compound & space group & theory & V/N [Å^3/atom] \\
\hline
Cs4CaNp3O12 & Im-3m & r2SCAN+U & 16.9 \\